We ran r2SCAN+rVV10 on K2SrCdI6 [No. 146] and found that its closest Cd–I contact distance is 2.98 Å, its closest Sr–I contact distance is 3.22 Å and its closest K–I contact distance is 3.43 Å.

We ran r2SCAN on SrPdIn6 [No. 123] and found that its nearest-neighbour In–In distance is 2.76 Å, its closest Pd–In contact distance is 2.81 Å and its closest Sr–In contact distance is 3.63 Å.

When C15H19IN2O4S2 [No. 1] is calculated with r2SCAN+rVV10, the closest H–N contact distance is 1.03 Å, the closest C–H contact distance is 1.08 Å, the closest C–O contact distance is 1.21 Å, the closest C–N contact distance is 1.33 Å, the nearest-neighbour C–C distance is 1.36 Å and the closest O–S contact distance is 1.44 Å.

We ran r2SCAN on Mg3NiGa3 [C2/m] and found that its closest Ni–Ga contact distance is 2.34 Å, its nearest-neighbour Ga–Ga distance is 2.52 Å, its closest Mg–Ga contact distance is 2.71 Å and its closest Mg–Ni contact distance is 2.79 Å.

We ran r2SCAN on Y3As2S [P-3m1] and found that its closest Y–As contact distance is 2.84 Å and its closest Y–S contact distance is 2.86 Å.

We ran r2SCAN on La6Ni2Ga [No. 71] and found that its closest La–Ni contact distance is 2.60 Å, its closest Ni–Ga contact distance is 2.99 Å and its closest La–Ga contact distance is 3.13 Å.

We ran r2SCAN+U+rVV10 on Rb2Cu2MnCl6 [C2/m] and found that its closest Cu–Cl contact distance is 2.22 Å, its closest Mn–Cl contact distance is 2.52 Å and its closest Rb–Cl contact distance is 3.29 Å.

We ran r2SCAN+rVV10 on Sr4AsS2Cl [No. 139] and found that its closest Sr–As contact distance is 2.98 Å, its closest Sr–Cl contact distance is 3.05 Å and its closest Sr–S contact distance is 3.05 Å.